DFT-r2SCAN run on RbK₂VF₇ (No. 127) finished: largest on-site spin moment = 0.960 μ_B
SevenNet-l3i5 (machine-learned potential) run on TiMo3N4 (P2/m), +1.6% biaxial strain in the (001) plane, other dimensions held finished: strain energy per atom = 10.28 meV atom⁻¹, mean biaxial stress (tension positive) = 9.808 GPa
DFT-PBEsol run on ordered Hf₀.₅Ti₀.₅O₂ (No. 7), constrained to the HfZrO₄ lattice finished: calculated band gap = 2.81 eV; vs experiment: Hf0.5Ti0.5O2 (orthorhombic, Pbcn): optical gap 3.42 eV (film, annealed, indirect allowed transition, XPS Hf:Ti 0.38:0.62, optical absorption)
DFT-PBEsol run on InScO₃ (No. 160), constrained to the InAlO₃ lattice finished: min. optical phonon freq. at Γ (imag. as negative) = 91.62 1/cm, direction-averaged optical dielectric constant = 4.477, long-wavelength index of refraction (isotropic average) = 2.116, optical anisotropy Δn (n_e − n_o) = -0.038
DFT-PBEsol run on ordered Sc₀.₅Al₀.₅N (No. 33) finished: volume = 11.9 A^3/atom
SevenNet-0 (machine-learned potential) run on HfNbTi2O8 (P422), -1.6% biaxial strain in the (100) plane (remark: doubtful: the cells may differ in a second way, such as a distortion that only some of them made, so their differences needn't come from the stated change) finished: strain energy per atom = 0.727 meV atom⁻¹, mean biaxial stress (tension positive) = -4.072 GPa
TPSS run on Fe3CoPt4Ni4 (Pmm2) (remark: doubtful: it includes the strain energy of another functional's geometry) finished: E_form = -0.13 eV per atom
DFT-PBEsol run on InSe (No. 58), initially P21/c finished: mass density = 6.355 g/cc, mean nearest-neighbour distance = 2.647 Å, lattice parameter a = 4.421 Å, b lattice parameter = 11.09 Å, lattice constant c = 4.130 Å, d_min(In–any atom) = 2.647 Å; vs experiment: InSe (phase not stated): density 5.55 g/cm³
SevenNet-0 (machine-learned potential) run on ordered Cd₀.₅Zn₀.₅Se₀.₅Te₀.₅ (No. 160) finished: min. optical phonon freq. at Γ (imag. as negative) = 40.03 1/cm
r²SCAN+SOC run on Sn₂AsPCl₂, ultrathin sheet finished: conduction-band effective mass = 0.12 m₀
HSE06@PBE run on Cd₂BeS₃ (No. 156) finished: calculated lowest direct bandgap = 2.557 eV
GW (G0W0@PBEsol) run on Ba₂LaTaO₆ (No. 148) finished: calculated band gap = 5.15 eV
SevenNet-l3i5 (machine-learned potential) run on Na8GaNbO8 (C2/m) (remark: without LO-TO splitting) finished: maximum zone-center phonon frequency (no LO-TO splitting) = 722 1/cm
AM05 run on Cs₂PbSnBr₆ (No. 123), P4/mmm ordering, 33% unlike pairs (remark: doubtful: it includes the strain energy of another functional's geometry) finished: configurational energy (Fm-3m ordering taken as zero) = 0.498 meV atom⁻¹
LDA+SOC run on Nb₆AlSb (No. 200), uniaxial strain ∥ [111]: +1.5% finished: mean density of states in a window of roughly ±0.2 eV centred on E_F = 1.357 states/eV per atom
DFT (LDA) run on HfSi₃O₈ (No. 156), constrained to the GeSi₃O₈ lattice finished: conduction-band effective mass = 0.68 m₀
SevenNet-0 (machine-learned potential) run on L10 PtNi (No. 123) finished: volume = 13.4 A^3/atom
DFT-PBEsol run on TlCd (No. 123) finished: volume = 25.2 A^3/atom
DFT-r2SCAN run on Cd₂SnMgO₄ (No. 99), under an applied pressure of 7.5 GPa finished: calculated band gap = 0.91 eV
DFT-HSE06 run on ordered Cd₀.₅Zn₀.₅F₂ (No. 65) finished: calculated lowest direct bandgap = 5.314 eV
rev-vdW-DF2 run on WHf₃Se₂Te₆ (No. 156), constrained to the WMo₃Se₂Te₆ lattice finished: mean nearest-neighbour distance = 2.757 Å, average of the 6 shortest interatomic distances from the Hf site = 2.817 Å
HSE06@PBE run on Cd₃TeS₂ (No. 36), ε = +3.6% along [100], all other strain components zero finished: calculated lowest direct bandgap = 1.619 eV
revPBE run on CaMnTe₂ (No. 12) (remark: doubtful: it includes the strain energy of another functional's geometry) finished: E_form = -0.82 eV per atom
DFT-r2SCAN run on Ba2ScNbO6 (Pmm2), -1.2% biaxial strain in the (010) plane (remark: doubtful) finished: conduction-band effective mass = 0.85 m₀